Computed values

rev-vdW-DF2 run on ordered Cs0.5K0.5GeBr3 (Pm), -3% [100] uniaxial strain, lateral dimensions fixed finished: CBM effective mass = 0.54 m_e
vdW-DF-C09 run on ordered Sn0.75Ge0.25O2 (Immm), +1.5% biaxial (100) strain at constant perpendicular cell length finished: CBM effective mass = 0.15 m_e
DFT-PBEsol run on BaF4Ni (Cmc21), uniaxial [100] strain of -1.5% (remark: doubtful) finished: CBM effective mass = 1.67 m_e
DFT (LDA) run on Ge2N4Sn (Imma) finished: CBM effective mass = 0.16 m_e
GLLB-SC run on CdHg5Te6 (C2) finished: CBM effective mass = 0.32 m_e
DFT-PBE run on Bi3AsO7 (P-1), +0.5% biaxial strain in the (001) plane finished: CBM effective mass = 0.92 m_e
PBE+U run on ordered Mg0.25Zn0.75O (Pmm2), uniaxial [100] strain of -1.6% finished: CBM effective mass = 0.26 m_e
PBE+D3(BJ) run on ordered BiOBr0.5I0.5 (P4mm) finished: CBM effective mass = 0.38 m_e
r2SCAN+rVV10 run on O6Si2Sn (C222), constrained to the GeSi2O6 lattice finished: CBM effective mass = 0.61 m_e
TPSS run on BaHfO6SnSr (F-43m) finished: CBM effective mass = 0.34 m_e
DFT-r2SCAN run on tetragonal OSZr, -2.4% equibiaxial strain in (110) finished: CBM effective mass = 0.41 m_e
DFT-PBEsol run on HfO4Sn (Pmma), -3% equibiaxial strain in (100) finished: CBM effective mass = 0.80 m_e
DFT-PBEsol run on AlAs2In2P (Cm), at a pressure of 8 GPa finished: CBM effective mass = 0.08 m_e
r2SCAN+D3(BJ) run on orthorhombic SiSe2 (Ibam) finished: CBM effective mass = 0.68 m_e
DFT-r2SCAN run on nitratine (NaNO3) (R-3c) finished: CBM effective mass = 2.60 m_e
DFT-PBEsol run on Li5SbO (F-43m), on the lattice of Li5BiO finished: CBM effective mass = 0.11 m_e
DFT-PBEsol run on kalsilite (AlKO4Si) (P63) finished: CBM effective mass = 0.48 m_e
DFT-r2SCAN run on ordered ZnSn0.5Ge0.5O3 (R3) finished: CBM effective mass = 0.24 m_e
DFT-PBE run on GeO4Ti (Pnc2), constrained to the SnGeO4 lattice finished: CBM effective mass = 1.26 m_e
revPBE run on Al2B2InN5 (R3m) finished: CBM effective mass = 0.48 m_e
DFT-PBEsol run on BaSrHf2O6 (Cmmm) finished: CBM effective mass = 0.47 m_e
DFT (LDA) run on ISSb (Pnma), uniaxial [001] strain of +0.75% finished: CBM effective mass = 0.31 m_e
DFT-PBEsol run on cubic perovskite PbSnO3 (Pm-3m) finished: CBM effective mass = 0.25 m_e
DFT-r2SCAN run on zhangpeishanite (BaClF) finished: CBM effective mass = 0.55 m_e
DFT-r2SCAN run on ordered Hf0.25Zr0.75O2 (P-4m2) finished: CBM effective mass = 0.90 m_e
DFT (LDA) run on zinc-blende CdS (F-43m) finished: CBM effective mass = 0.09 m_e; vs measured: CdS (phase not stated): electron mass 0.2 m_e (isotropic)
DFT-PBEsol run on ordered In0.25Al0.75N (P3m1), -1% equibiaxial strain in (0001) finished: CBM effective mass = 0.29 m_e
PBE+D3(BJ) run on Hf2S6Ti (P-3m1), +1.6% equibiaxial strain in (0001) (remark: doubtful: the gap is so narrow that the bands may be inverted) finished: CBM effective mass = 1.05 m_e
WC run on ScYAlN3 (P3m1) (remark: doubtful: the gap is so narrow that the bands may be inverted) finished: CBM effective mass = 0.27 m_e
TPSS run on Pb4SeTe3 (R3m) finished: CBM effective mass = 0.33 m_e
RPBE run on ordered In0.25Al0.75As (P-43m), uniaxial [001] strain of +1.5% finished: CBM effective mass = 0.09 m_e
optB88-vdW run on ordered Sn0.125Ge0.875Te (Cm) finished: CBM effective mass = 0.31 m_e